Calculated properties

anhydrous magnesium chloride in Cmce by vdW-DF-cx → magnetization M 0.00 μB/atom
MnReCl6 in C2 by r2SCAN+U → magnetization M 0.00 μB/atom
iron(IV) fluoride in P2_1/c by DFT-HSE06 → magnetization M 0.00 μB/atom
TlPaSe3 in Pm-3m by r2SCAN+rVV10 → magnetization M 0.00 μB/atom
Rb2ZnCrF6 in P4/mmm by DFT-PBEsol (remark: the magnetic order is undecided) → magnetization M 0.40 μB/atom
NaV2F6 in C2/m by PBE+U (remark: the magnetic order is undecided) → magnetization M 0.56 μB/atom
TiFeBC in Cmcm by DFT-r2SCAN → magnetization M 0.00 μB/atom
RbAuCO3 in Pmma by HSE06+D3 → magnetization M 0.00 μB/atom